Simulation summary

r2SCAN+U predicts that Cu2Mn2O7 (Fdd2) has an absolute value of eQV_zz/h at the manganese nucleus of 19.6 MHz and a max. NQR freq. (Mn) of 5.74 MHz.
r2SCAN meta-GGA gives alpha-magnesium pyrophosphate an average Bader charge of Mg of 1.79 e, an average Bader charge of P of 3.90 e and an average Bader charge of O of -1.63 e.